DFT results

oxygen vacancy near the a-SiO$_{2}$/a-InGaZnO$_{4}$ interface (model 2), 1.8 Å into the amorphous SiO2 from interface 1, total charge 0, reaction: Si-Si + a free H atom → Si• + H-Si, or a bridge of H
functional: LC-ωPBE + transition-state theory with a kT/h prefactor
remark: one path at one site in one model; may include a change elsewhere in the stack; not checked against measurements
log10 of the zero-point-corrected reverse rate per second (at 125 °C): -18.3
log10 of the zero-point-corrected reverse rate per second (at 400 °C): -5.3

dangling bond on a silicon atom with two Si and one O nearest neighbors, in the vicinity of the interface of the Si(001)/SiO$_{2}$/HfO$_{2}$ stack, 0.5 Å into the Si from interface 4, the lower (001) face of Si against SiO2, total charge 0, reaction: Si-H + H2O → Si-OH + H2
functional: r²SCAN + transition-state theory with a kT/h prefactor
remark: one path at one site in one model; more than one step, with one saddle converged; the products have a lower arrangement; not checked against measurements
log10 of the zero-point-corrected reverse rate per second (at 125 °C): -4.6
log10 of the zero-point-corrected reverse rate per second (at 400 °C): 2.8

Si dangling-bond defect backed by Ge, O and Si, one each, near the interface of HfO$_{2}$/SiO$_{2}$ on Si$_{0.75}$Ge$_{0.25}$(001) strained to Si, 0.6 Å into the Si0.75Ge0.25 from interface 1, the upper (001) face of Si0.75Ge0.25 against SiO2, total charge +1, reaction: Si-H + H on an anion → bare Si + H2
functional: HISS + transition-state theory with a kT/h prefactor
remark: one path at one site in one model; the same calculation in HSE06 missed its lab check
log10 of the zero-point-corrected reverse rate per second (at 125 °C): 9.1
log10 of the zero-point-corrected reverse rate per second (at 400 °C): 10.9

an O vacancy near the interface of amorphous Al2O3 on amorphous InGaZnO4, 0.4 Å into the amorphous Al2O3 from interface 2, total charge +1, reaction: H in the O vacancy → the vacancy + H on a nearby anion
functional: HSE06 + transition-state theory with a kT/h prefactor
remark: one path at one site in one model; the products have a lower arrangement; not checked against measurements
log10 of the zero-point-corrected reverse rate per second (at 125 °C): 7.5
log10 of the zero-point-corrected reverse rate per second (at 400 °C): 9.9

a regular O atom near the interface of amorphous Al2O3 on amorphous InGa3Zn2O8, 1.2 Å into the amorphous Al2O3 from interface 1, total charge +1, reaction: O-H → H on another O, sought towards the channel's middle
functional: r²SCAN + transition-state theory with a kT/h prefactor
remark: one path at one site in one model; the products have a lower arrangement; not checked against measurements
log10 of the zero-point-corrected reverse rate per second (at 125 °C): 1.5
log10 of the zero-point-corrected reverse rate per second (at 400 °C): 6.4

O vacancy in the near-interface region of SiO$_{2}$ on strained Si$_{0.75}$Ge$_{0.25}$(001) (matched to Si), 0.9 Å into the Si0.75Ge0.25 from interface 1, total charge 0, reaction: Si-Si + H2 → Si-H + H-Si
functional: HSE06 + transition-state theory with a kT/h prefactor
remark: one path at one site in one model; not checked against measurements
log10 of the zero-point-corrected reverse rate per second (at 125 °C): -12.3
log10 of the zero-point-corrected reverse rate per second (at 400 °C): -1.8

an O vacancy near the interface of amorphous HfO2 on amorphous In2O3, 0.3 Å into the amorphous In2O3 from interface 2, total charge +1, reaction: H in the O vacancy → the vacancy + H on a nearby anion
functional: r²SCAN + transition-state theory with a kT/h prefactor
remark: one path at one site in one model; the products have a lower arrangement; not checked against measurements
log10 of the zero-point-corrected reverse rate per second (at 125 °C): 7.5
log10 of the zero-point-corrected reverse rate per second (at 400 °C): 9.9

Si dangling bond with three Si back-bonds in the near-interface region of Si(001) covered by HfO$_{2}$, 0.6 Å into the Si from interface 1, the upper (001) face of Si against HfO2, total charge 0, reaction: Si-H → bare Si + H in a nearby bond
functional: HSE06 + transition-state theory with a kT/h prefactor
remark: one path at one site in one model; the products have a lower arrangement; this method missed its lab check
log10 of the zero-point-corrected reverse rate per second (at 125 °C): 6.3
log10 of the zero-point-corrected reverse rate per second (at 400 °C): 9.3